Computed values

PET-MAD-S 1.6 (machine-learned potential) gives Ge1 Si2 W5 (#46) a formation energy of -0.04 eV per atom.
SevenNet-l3i5+D3(BJ) (machine-learned potential) gives WSTe (P-3m1) (P-3m1 order with 15% unlike pairs) a formation energy of -0.46 eV per atom.
MACE-MPA-0+D3(BJ) (machine-learned potential) gives ordered Cd0.8Hg0.2S (#8) a formation energy of -0.58 eV per atom.
DFT-PBE predicts that ordered In0.25Ga0.25Al0.5Sb (#115) has a formation energy of -0.14 eV per atom.